| compound | symmetry | system | functional | result | experiment |
|---|---|---|---|---|---|
| BeZn2S3 | Imm2, no. 44 | P = 3 GPa | r2SCAN meta-GGA | a-axis length 3.631 angstrom; b-axis length 10.92 angstrom; c-axis length 5.186 angstrom; mass density 3.811 g cm⁻³; mean nearest-neighbour (NN) spacing 2.162 angstrom; d_min(Be–first shell) 2.082 angstrom | - |
| B20 nickel monosilicide | - | +1.2% [111] uniaxial strain | r2SCAN meta-GGA | a-axis length 4.471 angstrom; mass density 6.449 g cm⁻³; mean nearest-neighbour (NN) spacing 2.337 angstrom; d_min(Si–first shell) 2.332 angstrom; d_max from Si to its first coordination shell 2.431 angstrom; mean ε_trans -0.390 % | unstrained NiSi (B31 (MnP type), Pnma): density 5.86 g/cm³ |